First-principles data

According to r2SCAN+SOC, a Bi_{Ge} center (next to 2 Ge and 2 Si) in orthorhombic Sn2SiGe3 in No. 25 (1 of 12 replaced) has an electronic DOS in a window of about ±0.4 eV centered on the Fermi energy of 0.191 states/eV per atom.

At the v2-sregTM level, a vanadium atom occupying a niobium lattice site in tetragonal NbRu2Ni intermetallic in No. 123 (1 of 8 replaced) shows an electronic DOS in a window of about ±0.4 eV centered on the Fermi energy of 0.811 states/eV per atom.

At the DFT-r2SCAN level, a Pd_{Ta} center (7-fold site) in orthorhombic Ta3B4 (tantalum boride) in No. 71 (1 of 15 replaced) shows an electronic DOS in a window of about ±0.4 eV centered on the Fermi energy of 0.243 states/eV per atom.

At the DFT-PBEsol level, orthorhombic BaCu3O4 (barium copper oxide) in No. 65 (remark: doubtful: the moment doesn't fit the electron count, so bands are partly filled on this k-mesh) shows an electronic DOS in a window of about ±0.4 eV centered on the Fermi energy of 0.337 states/eV per atom, a DOS spin polarization near E_F of 4.14 % and a largest local spin magnetic moment μ_spin of 0.177 μB.

At the HSEsol level, orthorhombic RhPt2Zn intermetallic in No. 65 shows an electronic DOS in a window of about ±0.4 eV centered on the Fermi energy of 0.537 states/eV per atom.

At the r2SCAN+D3(BJ)-ATM level, a neutral Ti vacancy (next to 3 Mo, 8 Nb and 3 Ti) in Ti5Nb5Mo2 in C2/m (36-atom cell) shows an electronic DOS in a window of about ±0.4 eV centered on the Fermi energy of 1.289 states/eV per atom.

According to DFT-PBEsol, a neutral V_{Cu} center in monoclinic Y3Cu2Ga9 intermetallic in No. 12 (28-atom host supercell) has an electronic DOS in a window of about ±0.4 eV centered on the Fermi energy of 0.355 states/eV per atom.

According to r2SCAN+D3(BJ), HfZr2PtTe8 in P3m1 has an electronic DOS in a window of about ±0.4 eV centered on the Fermi energy of 0.247 states/eV per atom.

At the DFT-r2SCAN level, hexagonal Ni5Si (nickel silicide) in No. 189 shows an electronic DOS in a window of about ±0.4 eV centered on the Fermi energy of 1.298 states/eV per atom.

According to rev-vdW-DF2, a neutral V_{Pd} center (site 3 of 3) in tetragonal Ca4RhPd3 intermetallic in No. 123 (32-atom host supercell) has an electronic DOS in a window of about ±0.4 eV centered on the Fermi energy of 0.407 states/eV per atom.

At the DFT-HSE06 level, Pt5Cu3 in P1 shows an electronic DOS in a window of about ±0.4 eV centered on the Fermi energy of 0.547 states/eV per atom.

According to DFT-r2SCAN, K substituting for Ba in BaFeNiP2 in Imm2 (1 in 6) has an electronic DOS in a window of about ±0.4 eV centered on the Fermi energy of 0.499 states/eV per atom, a total spin magnetic moment of the cell of 0.001 μB and a largest local spin magnetic moment μ_spin of 2.367 μB.

At the MS-B86bl level, an Ag_{Au} center (next to 4 Al and 9 Au) in monoclinic Au7Al5 intermetallic in No. 12 (1 of 21 replaced) shows an electronic DOS in a window of about ±0.4 eV centered on the Fermi energy of 0.268 states/eV per atom.

According to DFT-PBEsol, monoclinic Ti4Si2CdSb5 in No. 8 (dopants far apart) has an electronic DOS in a window of about ±0.4 eV centered on the Fermi energy of 0.580 states/eV per atom.

According to DFT-PBEsol, Ba2Pt4Cu5Au in Cmmm has an electronic DOS in a window of about ±0.4 eV centered on the Fermi energy of 0.429 states/eV per atom, a Voigt–Reuss–Hill shear modulus of 45.64 GPa, an isotropic Young's modulus in the Voigt–Reuss–Hill (VRH) scheme of 121.5 GPa, a largest normal-mode wavenumber at the simulation cell's Brillouin-zone center of 244.4 cm-1, a mixing enthalpy with respect to P6/mmm BaPt2Au3 and P6/mmm BaPt2Cu3 of -9.553 meV per atom and a Poisson's ratio from the Hill-averaged bulk and shear moduli of 0.331.

According to MVS, a W_{Fe} center in cubic Co2FeSi (cobalt iron silicide) in No. 225 (1 of 8 replaced) has an electronic DOS in a window of about ±0.4 eV centered on the Fermi energy of 0.303 states/eV per atom, a total spin magnetic moment of the cell of 45.68 μB and a largest local spin magnetic moment μ_spin of 3.122 μB.

According to DFT-HSE06, a neutral V_{Au} center in tetragonal BaCaMgAu2 intermetallic in No. 119 (25-atom host supercell) has an electronic DOS in a window of about ±0.4 eV centered on the Fermi energy of 0.537 states/eV per atom.

At the DFT-r2SCAN level, tetragonal Mn2Fe9Co5 intermetallic in No. 123 shows an electronic DOS in a window of about ±0.4 eV centered on the Fermi energy of 0.539 states/eV per atom, a DOS spin polarization near E_F of -8.73 % and a largest local spin magnetic moment μ_spin of 2.761 μB.

At the AM05 level, a Lu_{Y} center in tetragonal YSc2AlC (yttrium scandium aluminum carbide) in No. 123 (1 of 8 replaced) (remark: doubtful: the average over energy may be far from the value at the Fermi level itself, and can even change the other way) shows an electronic DOS in a window of about ±0.4 eV centered on the Fermi energy of 0.453 states/eV per atom.

According to AM05, an Y_{Sc} center in C15 ScAl2 in No. 227 (1 of 8 replaced) has an electronic DOS in a window of about ±0.4 eV centered on the Fermi energy of 0.553 states/eV per atom.

According to TASK, tetragonal Y2CoPdC (yttrium cobalt palladium carbide) in No. 123 has an electronic DOS in a window of about ±0.4 eV centered on the Fermi energy of 0.416 states/eV per atom.

At the r2SCAN+rVV10 level, Ta3Si2 in P4/mbm shows an electronic DOS in a window of about ±0.4 eV centered on the Fermi energy of 0.489 states/eV per atom.

According to DFT-r2SCAN, rhombohedral MnFe3Si4 (manganese iron silicide) in No. 146 has an electronic DOS in a window of about ±0.4 eV centered on the Fermi energy of 0.547 states/eV per atom, a DOS spin polarization near E_F of -55.78 % and a largest local spin magnetic moment μ_spin of 2.291 μB.

According to DFT-r2SCAN, a neutral V_{Pt} center (next to 1 Nb and 11 Pt) in tetragonal NbPt8 intermetallic in No. 139 (27-atom host supercell) has an electronic DOS in a window of about ±0.4 eV centered on the Fermi energy of 0.748 states/eV per atom.

According to DFT-HSE06, a K_{La} center in tetragonal LaCo2BP in No. 107 (1 of 5 replaced) has an electronic DOS in a window of about ±0.4 eV centered on the Fermi energy of 0.309 states/eV per atom.

According to DFT (LDA), a neutral Ti_{i} center in tetragonal ScZrTi2P2 (scandium zirconium titanium phosphide) in No. 107 (30-atom host supercell) has an electronic DOS in a window of about ±0.4 eV centered on the Fermi energy of 0.780 states/eV per atom.

According to DFT-r2SCAN, Mn substituting for Ta in TaPd in P4/nmm (1 in 16) has an electronic DOS in a window of about ±0.4 eV centered on the Fermi energy of 0.479 states/eV per atom, a DOS spin polarization near E_F of 6.18 %, a total spin magnetic moment of the cell of 4.628 μB and a largest local spin magnetic moment μ_spin of 4.097 μB.

At the DFT-PBEsol level, orthorhombic FeCo4Pd6Cu intermetallic in No. 25 shows an electronic DOS in a window of about ±0.4 eV centered on the Fermi energy of 1.078 states/eV per atom, a DOS spin polarization near E_F of -68.19 % and a largest local spin magnetic moment μ_spin of 2.993 μB.

At the DFT-PBEsol level, a neutral P_{i} center in rhombohedral Sr2Pt6BP in No. 166 (30-atom host supercell) shows an electronic DOS in a window of about ±0.4 eV centered on the Fermi energy of 0.368 states/eV per atom.

At the DFT-r2SCAN level, a Cd_{Al} center in orthorhombic AuAl intermetallic in No. 63 (1 of 12 replaced) shows an electronic DOS in a window of about ±0.4 eV centered on the Fermi energy of 0.250 states/eV per atom.

At the BLYP level, cubic WRh7 intermetallic in No. 225 shows an electronic DOS in a window of about ±0.4 eV centered on the Fermi energy of 1.101 states/eV per atom.

According to r2SCAN+SOC, a neutral V_{Al} center in hexagonal YAu2Al3 intermetallic in No. 191 (54-atom host supercell) has an electronic DOS in a window of about ±0.4 eV centered on the Fermi energy of 0.280 states/eV per atom.